[rev-vdW-DF2//r2SCAN+rVV10] a-SiO2 with an OH site density of 4.1 sites/nm², reaction [C2H2O2]H* + RuO4 → [C2H2O2]ORuO2(OH)* at a full inhibitor layer of acetic acid (bound by AcOH + OH* → C2H3O2* + H2O; 3.4 per nm²), less one molecule per cell,, 1.45 nm² supercell (remark: not checked against measurements; one patch of a glass that a learned potential made; the slab has a lower form): transition-state energy (relative to the separated reactants) = 0.87 eV, activation barrier (from the adsorbed state) = 1.24 eV, reaction energy (from the separated reactants to the adsorbed products) = -0.85 eV
[HSE06-D3(BJ)//r2SCAN+rVV10] amorphous Si3N4 with 4.3 NH2 and 4.3 NH per nm², reaction RuO4 → RuO4* (in which the surface's Si-N bond parts) at a full inhibitor layer of methanesulfonic acid (bound by MeSO3H + NH2* → CH3SO3* + NH3; 3.4 per nm²), less one molecule per cell,, 1.16 nm² cell (remark: not checked against measurements; a structure isn't fully relaxed; from a constrained structure, not a true saddle; its edge-sharing tetrahedra may be unusually reactive; one patch of a glass that a learned potential made; the slab has a lower form): transition-state energy (relative to the separated reactants) = 2.82 eV, activation barrier (from the adsorbed state) = 3.48 eV, shift of the transition-state energy by the inhibitor (inhibited less uninhibited surface, each at its best site) = 2.26 eV
[r2SCAN+rVV10] pristine W(110), reaction Hf(NEtMe)4 → C12H31HfN4* + H* (by C-H scission; Hf(NEtMe)4 = tetrakis(ethylmethylamido)hafnium) at a full inhibitor layer of butanethiol (bound by BuSH → C4H9* + S* + ½ H2; 2.7 per nm²), less one molecule per cell,, 1.48 nm² supercell (remark: not checked against measurements): transition-state energy (relative to the separated reactants) = -0.76 eV, activation barrier (from the adsorbed state) = 0.51 eV, shift of the transition-state energy by the inhibitor (inhibited less uninhibited surface, each at its best site) = 2.65 eV
[HSE06-D3(BJ)//r2SCAN+rVV10] a-Al2O3 with an OH site density of 7.2 sites/nm², reaction O-H* + B2H6 → O-B2H5* + H2, 1.11 nm² supercell (remark: r2SCAN+rVV10 missed its lab check on barriers; a higher saddle may lie on the way; one patch of a glass that a learned potential made; other bonds change too; the slab has a lower form): transition-state energy (relative to the separated reactants) = 0.34 eV
[r2SCAN+rVV10] bare TiN(100) surface, reaction MoO2Cl2 → MoO2Cl* + Cl* at a full inhibitor layer of HCOOH (bound by HCOOH → CHO2* + ½ H2; 5.6 per nm²), 1.78 nm² supercell (remark: not checked against measurements; from a constrained structure, not a true saddle; the inhibitors move aside, over an unknown barrier): transition-state energy (relative to the separated reactants) = 1.19 eV, activation barrier (from the adsorbed state) = 1.79 eV, shift of the transition-state energy by the inhibitor (inhibited less uninhibited surface, each at its best site) = 5.14 eV
[optB88-vdW//r2SCAN+rVV10] pristine Ru(0001), reaction HfCl4 → HfCl3* + Cl* at a full inhibitor layer of (dimethylamino)trimethylsilane (bound by SiMe3(NMe2) → SiC5H14N* + ½ H2; 1.9 per nm²), 1.57 nm² supercell (remark: not checked against measurements; the inhibitors move aside, over an unknown barrier; the top may be a constrained point on the way into the layer): transition-state energy (relative to the separated reactants) = 0.33 eV, shift of the transition-state energy by the inhibitor (inhibited less uninhibited surface, each at its best site) = 2.57 eV
[optB88-vdW//r2SCAN+rVV10] a-HfO2 with an OH site density of 6.7 sites/nm², reaction O-H* + HfCl4 → O-HfCl3* + HCl at a full inhibitor layer of butanethiol (bound by BuSH + OH* → C4H9S* + H2O; 3.3 per nm²), less one molecule per cell,, 1.19 nm² supercell (remark: not checked against measurements; an unconfirmed saddle; one patch of a glass that a learned potential made): transition-state energy (relative to the separated reactants) = -0.94 eV, activation barrier (from the adsorbed state) = 0.77 eV, shift of the transition-state energy by the inhibitor (inhibited less uninhibited surface, each at its best site) = 0.55 eV